Simulation summary

We ran PBEsol on the band of the bend of CH bonded to two C and Mo (mixed with the bend of CH bonded to two C and two Mo; the 2nd highest in wavenumber of 6 such; one mode per cell) at the reacting site after the step aniline → NHPh* + H* (aniline dissociates at a bond to H) on adsorbate-free Mo(110) (cell covering 1.1 square nanometres) (remark: not checked against measurements; the product may have lower forms) and found that its out-of-plane IR intensity per cell is 0.1 km/mol.
We ran r²SCAN+rVV10//rev-vdW-DF2 on the decomposition of surface-bound RuOF4 to surface-bound RuF4 and O on Ru(0001) with 4.9 coadsorbed C2H5 per nm² (1.02 nm² of surface per periodic cell) (remark: the same calculation in rev-vdW-DF2 missed its lab check on clean surfaces' barriers; the layer has a lower arrangement that the search missed; the saddle has no imaginary mode on a rigid slab; the search may have missed a lower arrangement of the layer; any barrier to entering the layer is left out) and found that its TS energy vs. gas-phase reactant is -5.36 eV.
When Pt on Si's site next to Sb on Si's site in diamond cubic Si (Fd-3m) (net spin 0 μB at charge +1 and 1 μB at charge 0) is calculated with HSE06 (remark: such values missed their lab check), the relaxation energy in charge state +1, from the equilibrium geometry of charge state 0 is 0.14 eV, the Huang–Rhys factor S for relaxation in charge state +1 from the geometry of charge state 0 is 8.3, the effective phonon energy ħΩ in charge state +1, along the +1/0 configuration coordinate is 17 meV, the relaxation energy in charge state 0, from the equilibrium geometry of charge state +1 is 0.14 eV, the Huang–Rhys factor S for relaxation in charge state 0 from the geometry of charge state +1 is 8.3 and the effective phonon energy ħΩ in charge state 0, along the +1/0 configuration coordinate is 16 meV.
When interstitial S in rutile GeO2 (P42/mnm) (in the lowest form on its migration path) is calculated with r2SCAN (remark: a rival form or path lies close; not checked against measurements), the relaxation volume ΔV_rel of the 0 charge state is 23.1 Å³.
We ran r2SCAN on a defect pair of a Ga-on-Si substitution and a P-on-C substitution in 4H-SiC (P6_3mc, No. 186) (4H polytype, charge 0, Cs symmetry, local vibrational mode: the only one, in a phonon gap) and found that its fraction of the mode's kinetic energy localized on the defect's P atom is 0.39, its kinetic energy fraction of the mode localised on the largest contributor of the 3 Si neighbours at 2.12 Å from the defect P is 0.21, its fraction of the mode's kinetic energy on a Si atom 2.12 Å from the defect's P atom (2nd largest fraction among 3 such atoms) is 0.18, its 3rd largest fractional contribution to the mode kinetic energy among the 3 Si neighbors 2.12 Å away from the P of the defect is 0.03 and its angle between the c axis and the displacement of the defect P atom is 29 degrees.
When diffusion of the pair of substitutional W and a vacancy on Si sites along the (011) twin boundary in MnP-type NiSi is calculated with PBEsol (remark: not checked against measurements), the E_segr vs the same defect in bulk NiSi (<0 = bound) is -0.74 eV.
When the band of the O-H stretch of hydrogen-bonded OH bonded to Si (one mode per cell) at the reacting site before the step Al-O-H* + Hf(NMe2)4 → Al-O-Hf(NMe2)3* + HNMe2 (earlier: AlMe3 monomer binds at O-H and loses Me as CH4, then H2O replaces the grafted group's Me with OH, releasing CH4 (twice)) on α-cristobalite SiO2(101) slab bearing 4.9 single silanols (≡Si-OH) per square nanometer of surface (cell covering 1.6 square nanometres) is calculated with r²SCAN+rVV10, the mean bond length ⟨r⟩ of the stretching bonds is 0.991 Å, the Cartesian force constant of the bonded pair projected onto the bond axis is 36.9 eV/Å² and the H···O H-bond distance is 1.73 Å.
We ran ωB97X-D3(BJ) on the transition state of the gas-phase reaction Mo(N(CH3)2)4 + cyclo[OSiH2OSiH2] → Mo(OSiH2OSiH2N(CH3)2)(N(CH3)2)3 (singlet path, step 2 of 2; second reactant: a molecular model of a siloxane ring of two Si; surface modeled: silica) and found that its r_Si–N (bond formed during the reaction) is 1.83 Å and its MBO(Si–N) for the bond formed during the reaction is 0.78.
When a near-interface V_In in a pseudomorphic In0.5Ga0.5As/InP(001) heterostructure (0.8 Å into the InP from interface 1, at a site bonded to 2 As + 2 P, Fermi level at the VBM of In0.5Ga0.5As, against tetragonal In) is calculated with HSE06 (remark: one site in one model; the defect moves or rebonds away from this site; a hybrid's energy for a metal is a doubtful reference; not checked against measurements), the formation energy of the +3 charge state is 3.04 eV, the formation energy of the +2 charge state is 3.25 eV and the formation energy of the 0 charge state is 3.70 eV.
When Na/Zn(0001) (single adatom) is calculated with transition-state theory on PBEsol with r²SCAN+rVV10's prefactor (remark: the same calculation in r2SCAN+rVV10 missed its lab check on barriers; a barrier under about 0.01 eV isn't resolved; only a scale, as the barrier is under 3 kT), the per-path rate constant for hopping in the lowest-barrier direction at 25 °C is 1.2e+12 s⁻¹, the per-path rate constant for hopping in the lowest-barrier direction at 100 °C is 1.2e+12 s⁻¹, the per-path rate constant for hopping in the lowest-barrier direction at 250 °C is 1.2e+12 s⁻¹ and the per-path rate constant for hopping in the lowest-barrier direction at 400 °C is 1.2e+12 s⁻¹.
We ran RPBE on rescaled r²SCAN geometries on a free-standing 0.63 nm thick (100) film of Cu3Al (Pmmn) (with the a axis shorter than b, 3 atomic layers) (remark: this method missed its lab check on elements' work functions) and found that its work function is 4.55 eV.
We ran r²SCAN on HSE06 geometries on a Cd-on-Al substitution in α-Al2O3 (R-3c, No. 167) (charge +1, spin 1, about C3 symmetry, nucleus: Al with 6 O at 1.85 to 1.98 Å, 1.88 Å from the atom with the most spin, mean of 3 alike) (remark: the isotropic part lacks core polarization) and found that its ²⁷Al isotropic hyperfine coupling constant is -4.17 MHz and its ²⁷Al anisotropic hyperfine constant b (A∥ = a + 2b) is 0.46 MHz.